| Formula | Case | Method | Remark | Surface-normal component of the infrared intensity per cell [km/mol] |
|---|---|---|---|---|
| Ru(0001) surface with a (2×2) overlayer of O in hcp hollows at 0.25 ML coverage | band of the symmetric W-F stretch of F bonded to Ru and W (one mode per cell) at the reacting site after the step WF6 → WF5* + F*, 1.0 nm² cell | rev-vdW-DF2 | not checked against measurements; the product may have lower forms | 23 |
| hydroxylated α-cristobalite SiO2(101) (single silanols, 4.9 OH/nm²) | band of the C-H stretch of CH bonded to two C and Hf (5 modes per cell) at the reacting site before the step O-Hf(C5H5)(NMe2)(OH)* + H2O → O-Hf(C5H5)(OH)2* + HNMe2 (earlier: HfCp(NMe2)3 binds at O-H and loses NMe2 as HNMe2, then H2O replaces the grafted group's NMe2 with OH, releasing HNMe2), 1.6 nm² cell | rev-vdW-DF2 | not checked against measurements | 1.6 |
| β-Si3N4(0001) with 6.0 F and 6.0 NH per nm² | band of the antisymmetric Si-N stretch of NH bonded to two Si (mixed with the bend of NH bonded to two Si; Si-F stretch of F bonded to Si; 9 modes per cell), 1.5 nm² cell | rev-vdW-DF2 | not checked against measurements | 15 |
| otherwise H-saturated Si(110) surface | band of the rock of SiH2 bonded to Cl and Ge (one mode per cell) at the reacting site after the step SiH2Cl2(g) → SiH2Cl* + Cl* (at two bonded surface atoms (bare Ge and bare Ge)), 1.3 nm² cell | r²SCAN+rVV10 | not checked against measurements; the product may have lower forms | 0.4 |